With HSE06 with spin–orbit coupling, we obtain for electrons in CaCl2·6H2O in P321 a Seebeck coefficient at 600 K and a carrier concentration of 1e+18 cm⁻³ of -483 μV K⁻¹, a Seebeck coefficient at 600 K and a carrier concentration of 1e+19 cm⁻³ of -288 μV K⁻¹ and a Seebeck coefficient at 600 K and a carrier concentration of 1e+20 cm⁻³ of -117 μV K⁻¹.
Calculations on holes in hexagonal perovskite RbMgH3 in P63/mmc with HSE06 with spin–orbit coupling yield a Seebeck coefficient at 600 K and a carrier concentration of 1e+18 cm⁻³ of 667 μV K⁻¹, a Seebeck coefficient at 600 K and a carrier concentration of 1e+19 cm⁻³ of 469 μV K⁻¹, a Seebeck coefficient at 600 K and a carrier concentration of 1e+20 cm⁻³ of 274 μV K⁻¹ and a Seebeck coefficient at 600 K and a carrier concentration of 1e+21 cm⁻³ of 103 μV K⁻¹.
Calculations on electrons in Cs3(B12H12)Cl in R-3m with HSE06 with spin–orbit coupling yield a Seebeck coefficient at 600 K and a carrier concentration of 1e+18 cm⁻³ of -481 μV K⁻¹, a Seebeck coefficient at 600 K and a carrier concentration of 1e+19 cm⁻³ of -287 μV K⁻¹ and a Seebeck coefficient at 600 K and a carrier concentration of 1e+20 cm⁻³ of -128 μV K⁻¹.
Calculations on electrons in half-Heusler ScRhTe with HSE06 with spin–orbit coupling yield a Seebeck coefficient at 600 K and a carrier concentration of 1e+18 cm⁻³ of -652 μV K⁻¹, a Seebeck coefficient at 600 K and a carrier concentration of 1e+19 cm⁻³ of -455 μV K⁻¹, a Seebeck coefficient at 600 K and a carrier concentration of 1e+20 cm⁻³ of -260 μV K⁻¹ and a Seebeck coefficient at 600 K and a carrier concentration of 1e+21 cm⁻³ of -97 μV K⁻¹.
With HSE06 with spin–orbit coupling, we obtain for electrons in MoO3 in Pc a Seebeck coefficient at 600 K and a carrier concentration of 1e+18 cm⁻³ of -623 μV K⁻¹, a Seebeck coefficient at 600 K and a carrier concentration of 1e+19 cm⁻³ of -425 μV K⁻¹, a Seebeck coefficient at 600 K and a carrier concentration of 1e+20 cm⁻³ of -227 μV K⁻¹ and a Seebeck coefficient at 600 K and a carrier concentration of 1e+21 cm⁻³ of -51 μV K⁻¹.
With r2SCAN with spin–orbit coupling, we obtain for electrons in BaAl2As2 in P21/c a Seebeck coefficient at 600 K and a carrier concentration of 1e+18 cm⁻³ of -626 μV K⁻¹, a Seebeck coefficient at 600 K and a carrier concentration of 1e+19 cm⁻³ of -429 μV K⁻¹, a Seebeck coefficient at 600 K and a carrier concentration of 1e+20 cm⁻³ of -240 μV K⁻¹ and a Seebeck coefficient at 600 K and a carrier concentration of 1e+21 cm⁻³ of -90 μV K⁻¹.
With HSE06 with spin–orbit coupling, we obtain for holes in Ag2BeSiSe4 in I-4 a Seebeck coefficient at 600 K and a carrier concentration of 1e+18 cm⁻³ of 721 μV K⁻¹, a Seebeck coefficient at 600 K and a carrier concentration of 1e+19 cm⁻³ of 524 μV K⁻¹, a Seebeck coefficient at 600 K and a carrier concentration of 1e+20 cm⁻³ of 332 μV K⁻¹ and a Seebeck coefficient at 600 K and a carrier concentration of 1e+21 cm⁻³ of 158 μV K⁻¹.
With HSE06 with spin–orbit coupling, we obtain for holes in P2S7 in P21/c a Seebeck coefficient at 600 K and a carrier concentration of 1e+18 cm⁻³ of 673 μV K⁻¹, a Seebeck coefficient at 600 K and a carrier concentration of 1e+19 cm⁻³ of 474 μV K⁻¹, a Seebeck coefficient at 600 K and a carrier concentration of 1e+20 cm⁻³ of 277 μV K⁻¹ and a Seebeck coefficient at 600 K and a carrier concentration of 1e+21 cm⁻³ of 91 μV K⁻¹.
Calculations on electrons in YAuSn in P63mc with HSE06 with spin–orbit coupling yield a Seebeck coefficient at 600 K and a carrier concentration of 1e+18 cm⁻³ of -20 μV K⁻¹, a Seebeck coefficient at 600 K and a carrier concentration of 1e+19 cm⁻³ of -21 μV K⁻¹, a Seebeck coefficient at 600 K and a carrier concentration of 1e+20 cm⁻³ of -26 μV K⁻¹ and a Seebeck coefficient at 600 K and a carrier concentration of 1e+21 cm⁻³ of -45 μV K⁻¹.
With HSE06 with spin–orbit coupling, we obtain for holes in ZrNbO4F in P2221 a Seebeck coefficient at 600 K and a carrier concentration of 1e+18 cm⁻³ of 737 μV K⁻¹, a Seebeck coefficient at 600 K and a carrier concentration of 1e+19 cm⁻³ of 539 μV K⁻¹, a Seebeck coefficient at 600 K and a carrier concentration of 1e+20 cm⁻³ of 344 μV K⁻¹ and a Seebeck coefficient at 600 K and a carrier concentration of 1e+21 cm⁻³ of 168 μV K⁻¹.
With HSE06 with spin–orbit coupling, we obtain for holes in CuBe2GaSe4 in I-42m a Seebeck coefficient at 600 K and a carrier concentration of 1e+18 cm⁻³ of 599 μV K⁻¹, a Seebeck coefficient at 600 K and a carrier concentration of 1e+19 cm⁻³ of 404 μV K⁻¹, a Seebeck coefficient at 600 K and a carrier concentration of 1e+20 cm⁻³ of 229 μV K⁻¹ and a Seebeck coefficient at 600 K and a carrier concentration of 1e+21 cm⁻³ of 103 μV K⁻¹.
Calculations on holes in YbGa2 in P63/mmc with r2SCAN with spin–orbit coupling (remark: The undoped crystal's own electrons and holes change the coefficient by 10 μV/K or more up to 10²¹ per cm³ at 300 K, up to 10²¹ at 600 K and up to 10²¹ at 900 K, and the second set's often at heavier doping and lower temperature too. Those values, of which some even have their sign reversed, hang on the overlap, and on giving electrons and holes the same relaxation time. r2SCAN can close a real gap) yield a Seebeck coefficient at 600 K and a carrier concentration of 1e+18 cm⁻³ of -72 μV K⁻¹, a Seebeck coefficient at 600 K and a carrier concentration of 1e+19 cm⁻³ of -72 μV K⁻¹, a Seebeck coefficient at 600 K and a carrier concentration of 1e+20 cm⁻³ of -73 μV K⁻¹ and a Seebeck coefficient at 600 K and a carrier concentration of 1e+21 cm⁻³ of -79 μV K⁻¹.
Calculations on holes in BaAgP in P63/mmc with HSE06 with spin–orbit coupling yield a Seebeck coefficient at 600 K and a carrier concentration of 1e+18 cm⁻³ of 479 μV K⁻¹, a Seebeck coefficient at 600 K and a carrier concentration of 1e+19 cm⁻³ of 285 μV K⁻¹ and a Seebeck coefficient at 600 K and a carrier concentration of 1e+20 cm⁻³ of 115 μV K⁻¹.
Calculations on holes in Cu2ZnSnTeSe3 in Cm with r2SCAN with spin–orbit coupling (remark: The undoped crystal's own electrons and holes change the coefficient by 10 μV/K or more up to 10¹⁹ per cm³ at 300 K, up to 10²⁰ at 600 K and up to 10²⁰ at 900 K, and the second set's often at heavier doping and lower temperature too. Those values, of which some even have their sign reversed, hang on the overlap, and on giving electrons and holes the same relaxation time. r2SCAN can close a real gap. HSE06 gives these bands a gap of 0.48 eV) yield a Seebeck coefficient at 600 K and a carrier concentration of 1e+18 cm⁻³ of -40 μV K⁻¹, a Seebeck coefficient at 600 K and a carrier concentration of 1e+19 cm⁻³ of -7 μV K⁻¹, a Seebeck coefficient at 600 K and a carrier concentration of 1e+20 cm⁻³ of 155 μV K⁻¹ and a Seebeck coefficient at 600 K and a carrier concentration of 1e+21 cm⁻³ of 104 μV K⁻¹.
Calculations on electrons in Ag3NSeO3 in R3c with r2SCAN with spin–orbit coupling (remark: The undoped crystal's own electrons and holes change the coefficient by 10 μV/K or more up to 10¹⁸ per cm³ at 900 K, and the second set's often at heavier doping and lower temperature too. Those values hang on the gap, and on giving electrons and holes the same relaxation time. r2SCAN usually makes a gap too narrow. HSE06 gives these bands a gap of 1.84 eV) yield a Seebeck coefficient at 600 K and a carrier concentration of 1e+18 cm⁻³ of -488 μV K⁻¹, a Seebeck coefficient at 600 K and a carrier concentration of 1e+19 cm⁻³ of -292 μV K⁻¹ and a Seebeck coefficient at 600 K and a carrier concentration of 1e+20 cm⁻³ of -120 μV K⁻¹.
With r2SCAN with spin–orbit coupling, we obtain for electrons in Ga2Al4O9 in P-3c1 a Seebeck coefficient at 600 K and a carrier concentration of 1e+18 cm⁻³ of -459 μV K⁻¹, a Seebeck coefficient at 600 K and a carrier concentration of 1e+19 cm⁻³ of -265 μV K⁻¹ and a Seebeck coefficient at 600 K and a carrier concentration of 1e+20 cm⁻³ of -103 μV K⁻¹.
With r2SCAN with spin–orbit coupling, we obtain for holes in FeB-type HfSi (remark: The undoped crystal's own electrons and holes change the coefficient by 10 μV/K or more up to 10²¹ per cm³ at 300 K, up to 10²¹ at 600 K and up to 10²¹ at 900 K, and the second set's often at heavier doping and lower temperature too. Those values, of which some even have their sign reversed, hang on the overlap, and on giving electrons and holes the same relaxation time. HSE06 gives these bands no gap) a Seebeck coefficient at 600 K and a carrier concentration of 1e+18 cm⁻³ of -27 μV K⁻¹, a Seebeck coefficient at 600 K and a carrier concentration of 1e+19 cm⁻³ of -27 μV K⁻¹, a Seebeck coefficient at 600 K and a carrier concentration of 1e+20 cm⁻³ of -25 μV K⁻¹ and a Seebeck coefficient at 600 K and a carrier concentration of 1e+21 cm⁻³ of 2 μV K⁻¹.
With r2SCAN with spin–orbit coupling, we obtain for holes in double perovskite Ba2ZnUO6 a Seebeck coefficient at 600 K and a carrier concentration of 1e+18 cm⁻³ of 759 μV K⁻¹, a Seebeck coefficient at 600 K and a carrier concentration of 1e+19 cm⁻³ of 560 μV K⁻¹, a Seebeck coefficient at 600 K and a carrier concentration of 1e+20 cm⁻³ of 363 μV K⁻¹ and a Seebeck coefficient at 600 K and a carrier concentration of 1e+21 cm⁻³ of 175 μV K⁻¹.
With r2SCAN with spin–orbit coupling, we obtain for holes in NH4La(SO4)2 in P21/m (remark: The holes are so heavy that they may hop rather than move in bands, which the calculation assumes) a Seebeck coefficient at 600 K and a carrier concentration of 1e+18 cm⁻³ of 852 μV K⁻¹, a Seebeck coefficient at 600 K and a carrier concentration of 1e+19 cm⁻³ of 654 μV K⁻¹, a Seebeck coefficient at 600 K and a carrier concentration of 1e+20 cm⁻³ of 456 μV K⁻¹ and a Seebeck coefficient at 600 K and a carrier concentration of 1e+21 cm⁻³ of 260 μV K⁻¹.
Calculations on electrons in orthorhombic La2TiO5 with HSE06 with spin–orbit coupling yield a Seebeck coefficient at 600 K and a carrier concentration of 1e+18 cm⁻³ of -722 μV K⁻¹, a Seebeck coefficient at 600 K and a carrier concentration of 1e+19 cm⁻³ of -524 μV K⁻¹, a Seebeck coefficient at 600 K and a carrier concentration of 1e+20 cm⁻³ of -326 μV K⁻¹ and a Seebeck coefficient at 600 K and a carrier concentration of 1e+21 cm⁻³ of -136 μV K⁻¹.
Calculations on holes in Sr2TeS in R-3m with r2SCAN with spin–orbit coupling yield a Seebeck coefficient at 600 K and a carrier concentration of 1e+18 cm⁻³ of 521 μV K⁻¹, a Seebeck coefficient at 600 K and a carrier concentration of 1e+19 cm⁻³ of 326 μV K⁻¹, a Seebeck coefficient at 600 K and a carrier concentration of 1e+20 cm⁻³ of 156 μV K⁻¹ and a Seebeck coefficient at 600 K and a carrier concentration of 1e+21 cm⁻³ of 66 μV K⁻¹.
With r2SCAN with spin–orbit coupling, we obtain for holes in Nb2Ru3Sn2 in R3m (remark: The undoped crystal's own electrons and holes change the coefficient by 10 μV/K or more up to 10¹⁸ per cm³ at 300 K, up to 10¹⁹ at 600 K and up to 10²⁰ at 900 K, and the second set's often at heavier doping and lower temperature too. Those values, of which some even have their sign reversed, hang on the gap, and on giving electrons and holes the same relaxation time. HSE06 gives these bands a gap of 0.69 eV) a Seebeck coefficient at 600 K and a carrier concentration of 1e+18 cm⁻³ of -92 μV K⁻¹, a Seebeck coefficient at 600 K and a carrier concentration of 1e+19 cm⁻³ of 145 μV K⁻¹, a Seebeck coefficient at 600 K and a carrier concentration of 1e+20 cm⁻³ of 266 μV K⁻¹ and a Seebeck coefficient at 600 K and a carrier concentration of 1e+21 cm⁻³ of 106 μV K⁻¹.
Calculations on electrons in ThOS in P4/nmm with r2SCAN with spin–orbit coupling yield a Seebeck coefficient at 600 K and a carrier concentration of 1e+18 cm⁻³ of -504 μV K⁻¹, a Seebeck coefficient at 600 K and a carrier concentration of 1e+19 cm⁻³ of -308 μV K⁻¹ and a Seebeck coefficient at 600 K and a carrier concentration of 1e+20 cm⁻³ of -132 μV K⁻¹.
With HSE06 with spin–orbit coupling, we obtain for holes in Li2Sb in P-62c a Seebeck coefficient at 600 K and a carrier concentration of 1e+18 cm⁻³ of 9 μV K⁻¹, a Seebeck coefficient at 600 K and a carrier concentration of 1e+19 cm⁻³ of 9 μV K⁻¹, a Seebeck coefficient at 600 K and a carrier concentration of 1e+20 cm⁻³ of 8 μV K⁻¹ and a Seebeck coefficient at 600 K and a carrier concentration of 1e+21 cm⁻³ of 2 μV K⁻¹.